DFT results

Q: What does optB88-vdW give for TaMoS₄ (P6̄m2, No. 187) (biaxially strained by -1.2% in the (0001) plane)?
A: The electronic density of states near the Fermi level (within about 0.2 eV) is 0.388 states/eV per atom.

Q: What does r²SCAN give for Mo₃Mn₃Pt₂ (P6̄m2, No. 187)?
A: The electronic density of states near the Fermi level (within about 0.2 eV) is 0.898 states/eV per atom.

Task: estimate the PBEsol result for ZnSiPSb (Pmm2, No. 25).
Answer: electronic density of states near the Fermi level (within about 0.2 eV) 0.159 states/eV per atom and ⟨v_F⟩ 3.212 10⁵ m/s

Q: What does MS2 give for monoclinic Cr₃Se₄ (C2/m, No. 12) (uniaxial strain ε = +2% along [010])?
A: The electronic density of states near the Fermi level (within about 0.2 eV) is 0.263 states/eV per atom, the degree of spin polarisation around E_F is 83.35 %, the maximum atom-resolved spin moment is 3.491 μ_B, the E(ε) − E(0) is 2.502 meV per atom and the tension-positive uniaxial stress is 2.085 GPa.
In experiments on unstrained Cr3Se4 (C2/m), the ordered moment is 4 μB (for Cr, 4.2 K, Cr I site).

Task: estimate the PBEsol result for α-Ti (uniaxial strain ε = +2.25% along [0001]).
Answer: electronic density of states near the Fermi level (within about 0.2 eV) 1.085 states/eV per atom, ⟨v_F⟩ 2.696 10⁵ m/s, E(ε) − E(0) 3.895 meV per atom and tension-positive uniaxial stress 3.321 GPa

Task: estimate the AM05 result for Mg₃Cu₃As₄ (P4̄3m, No. 215).
Answer: electronic density of states near the Fermi level (within about 0.2 eV) 0.479 states/eV per atom

Task: estimate the r²SCAN result for CaSrHg₂ (Fm3̄m, No. 225).
Answer: electronic density of states near the Fermi level (within about 0.2 eV) 0.582 states/eV per atom and ⟨v_F⟩ 7.354 10⁵ m/s

Task: estimate the PBE result for TiNbRh4Al2 (Pmm2).
Answer: electronic density of states near the Fermi level (within about 0.2 eV) 0.715 states/eV per atom

Task: estimate the optB88-vdW result for ZrRu₂N₃ (I4/mmm, No. 139) (at the lattice parameters of ZrNb₂N₃).
Answer: electronic density of states near the Fermi level (within about 0.2 eV) 0.632 states/eV per atom, degree of spin polarisation around E_F -25.39 % and maximum atom-resolved spin moment 0.569 μ_B

Q: What does r²SCAN give for L10 AuCu?
A: The electronic density of states near the Fermi level (within about 0.2 eV) is 0.277 states/eV per atom.

Q: What does PW91 give for WMoN₃F₃ (Cm, No. 8) (biaxially strained by -1.2% in the (100) plane)?
A: The electronic density of states near the Fermi level (within about 0.2 eV) is 0.391 states/eV per atom.

Q: What does optB88-vdW give for NbWS₂Se₂ (P6̄m2, No. 187)?
A: The electronic density of states near the Fermi level (within about 0.2 eV) is 0.520 states/eV per atom.

Q: What does SCAN give for NiSi₂ (Fm3̄m, No. 225)?
A: The electronic density of states near the Fermi level (within about 0.2 eV) is 0.282 states/eV per atom and the ⟨v_F⟩ is 6.920 10⁵ m/s.

Task: estimate the TPSS result for rock salt HfC (uniaxial strain ε = -1% along [001]).
Answer: electronic density of states near the Fermi level (within about 0.2 eV) 0.141 states/eV per atom, E(ε) − E(0) 2.129 meV per atom and tension-positive uniaxial stress -5.275 GPa

Q: What does RPBE give for LaRhSi₃ (I4mm, No. 107)?
A: The electronic density of states near the Fermi level (within about 0.2 eV) is 0.368 states/eV per atom.

Task: estimate the r²SCAN result for Ti₃CN₂ (Immm, No. 71) (biaxially strained by -2.4% in the (010) plane).
Answer: electronic density of states near the Fermi level (within about 0.2 eV) 0.336 states/eV per atom, E(ε) − E(0) 25.82 meV per atom and average of the two in-plane principal stresses (tension taken as positive) -18.19 GPa

Task: estimate the AM05 result for RuPtPdNi (Pmmm, No. 47).
Answer: electronic density of states near the Fermi level (within about 0.2 eV) 1.498 states/eV per atom and ⟨v_F⟩ 2.859 10⁵ m/s

Task: estimate the PBEsol result for CoNi₃Ge₂Si₂ (P4mm, No. 99) (uniaxial strain ε = +1.6% along [001]).
Answer: electronic density of states near the Fermi level (within about 0.2 eV) 0.218 states/eV per atom, E(ε) − E(0) 2.622 meV per atom and tension-positive uniaxial stress 4.338 GPa

Q: What does optB86b-vdW give for GeSi₃C₃Sn (P3m1, No. 156) (at 1.5 GPa)?
A: The electronic density of states near the Fermi level (within about 0.2 eV) is 0.219 states/eV per atom.

Task: estimate the PBEsol result for Sc₆NiTe₂ (P6̄2m, No. 189) (uniaxial strain ε = -2.4% along [112̄0]).
Answer: electronic density of states near the Fermi level (within about 0.2 eV) 1.179 states/eV per atom, E(ε) − E(0) 2.143 meV per atom and tension-positive uniaxial stress -1.955 GPa

Task: estimate the rev-vdW-DF2 result for SnReSe₄ (P3m1, No. 156) (at 1.5 GPa).
Answer: electronic density of states near the Fermi level (within about 0.2 eV) 0.498 states/eV per atom, degree of spin polarisation around E_F 54.84 % and maximum atom-resolved spin moment 0.834 μ_B

Q: What does PBEsol give for NiCuAl₃ (P3m1, No. 156)?
A: The electronic density of states near the Fermi level (within about 0.2 eV) is 0.198 states/eV per atom.

Task: estimate the r2SCAN+D3(BJ) result for TiPtSe₄ (P2/m, No. 10) (at 8 GPa) (remark: doubtful).
Answer: electronic density of states near the Fermi level (within about 0.2 eV) 0.171 states/eV per atom

Q: What does PBEsol give for TaNbCo6 (P4/mmm)?
A: The electronic density of states near the Fermi level (within about 0.2 eV) is 0.914 states/eV per atom.

Q: What does optB88-vdW give for WC-type MoN (P6̄m2, No. 187)?
A: The electronic density of states near the Fermi level (within about 0.2 eV) is 0.547 states/eV per atom and the ⟨v_F⟩ is 6.225 10⁵ m/s.

Task: estimate the PBEsol result for CuS (P42/mmc).
Answer: electronic density of states near the Fermi level (within about 0.2 eV) 0.375 states/eV per atom and ⟨v_F⟩ 6.494 10⁵ m/s

Q: What does PBEsol give for CoPt₃Si₄ (Pm, No. 6) (biaxially strained by +1.5% in the (001) plane)?
A: The electronic density of states near the Fermi level (within about 0.2 eV) is 0.265 states/eV per atom, the E(ε) − E(0) is 6.396 meV per atom and the average of the two in-plane principal stresses (tension taken as positive) is 4.796 GPa.

Task: estimate the PBEsol result for Zr₂Ti₂CN₃ (R3̄m, No. 166) (biaxially strained by +0.75% in the (0001) plane).
Answer: electronic density of states near the Fermi level (within about 0.2 eV) 0.334 states/eV per atom, E(ε) − E(0) 1.773 meV per atom and average of the two in-plane principal stresses (tension taken as positive) 3.643 GPa

Q: What does r2SCAN+rVV10 give for RuWO5 (Amm2) (+2.25% biaxial strain in the (010) plane)?
A: The electronic density of states near the Fermi level (within about 0.2 eV) is 0.299 states/eV per atom.

Task: estimate the r²SCAN result for TiWC (P3m1, No. 156) (biaxially strained by +2% in the (101̄0) plane) (remark: doubtful).
Answer: electronic density of states near the Fermi level (within about 0.2 eV) 0.222 states/eV per atom

Task: estimate the LDA result for ZrGe (Fm3̄m, No. 225).
Answer: electronic density of states near the Fermi level (within about 0.2 eV) 0.246 states/eV per atom, ⟨v_F⟩ 4.763 10⁵ m/s, arithmetic mean of the Voigt and Reuss shear moduli 53.85 GPa, modulus of elasticity (Hill average) 141.6 GPa, elastic stiffness coefficient c11 308.1 GPa and elastic stiffness coefficient c12 36.59 GPa

Task: estimate the PBE result for AgAu₂Sn (F4̄3m, No. 216).
Answer: electronic density of states near the Fermi level (within about 0.2 eV) 0.276 states/eV per atom and ⟨v_F⟩ 9.385 10⁵ m/s